{"compound": "Li4SnGeO6", "space_group": "C2, monoclinic", "method": "hybrid DFT (HSE06)", "theoretical smallest valence-to-conduction band separation at the same k-point [eV]": 5.78, "theoretical band gap with SOC [eV]": 5.59, "theoretical direct gap Eg,dir with spin-orbit coupling included [eV]": 5.78}
{"compound": "LiAlCl4", "space_group": "P2_1/c, monoclinic", "method": "hybrid DFT (HSE06)", "theoretical smallest valence-to-conduction band separation at the same k-point [eV]": 7.10, "theoretical band gap with SOC [eV]": 7.07}
{"compound": "Li2PtPoO6", "space_group": "Pnn2, orthorhombic", "method": "hybrid DFT (HSE06)", "theoretical smallest valence-to-conduction band separation at the same k-point [eV]": 1.88, "theoretical band gap with SOC [eV]": 1.62, "theoretical direct gap Eg,dir with spin-orbit coupling included [eV]": 1.88}
{"compound": "Na4Ru(NO2)6·H2O", "space_group": "C2/c, monoclinic", "method": "hybrid DFT (HSE06)", "theoretical smallest valence-to-conduction band separation at the same k-point [eV]": 3.92, "theoretical band gap with SOC [eV]": 3.89}
{"compound": "Rb6Sn5I6F10", "space_group": "C2/m, monoclinic", "method": "hybrid DFT (HSE06)", "theoretical smallest valence-to-conduction band separation at the same k-point [eV]": 2.15, "theoretical band gap with SOC [eV]": 2.03, "theoretical direct gap Eg,dir with spin-orbit coupling included [eV]": 2.03}
{"compound": "LiCuF4", "space_group": "C2/m, monoclinic", "method": "DFT (r2SCAN)", "theoretical smallest valence-to-conduction band separation at the same k-point [eV]": 1.22}
{"compound": "Nd2(C3H2O6)3·6H2O", "space_group": "R32, rhombohedral", "method": "hybrid DFT (HSE06)", "remark": "4f levels left out", "theoretical smallest valence-to-conduction band separation at the same k-point [eV]": 5.85}
{"compound": "Ni2PdF6", "space_group": "P4_2/mnm, tetragonal", "method": "r²SCAN+U", "theoretical smallest valence-to-conduction band separation at the same k-point [eV]": 2.27}
{"compound": "AgFeBr4", "space_group": "P-42c, tetragonal", "method": "hybrid DFT (HSE06)", "theoretical smallest valence-to-conduction band separation at the same k-point [eV]": 2.62}
{"compound": "C10H6Br6HgN2", "space_group": "C2/m", "method": "hybrid DFT (HSE06)", "theoretical smallest valence-to-conduction band separation at the same k-point [eV]": 3.57, "theoretical band gap with SOC [eV]": 3.54, "theoretical direct gap Eg,dir with spin-orbit coupling included [eV]": 3.54}
{"compound": "La2AgSbS5", "space_group": "Cmc2_1, orthorhombic", "method": "hybrid DFT (HSE06)", "theoretical smallest valence-to-conduction band separation at the same k-point [eV]": 1.03, "theoretical band gap with SOC [eV]": 0.81, "theoretical direct gap Eg,dir with spin-orbit coupling included [eV]": 1.01}
{"compound": "EuZnAsF", "space_group": "P4/nmm, tetragonal", "method": "hybrid DFT (HSE06)", "theoretical smallest valence-to-conduction band separation at the same k-point [eV]": 1.34}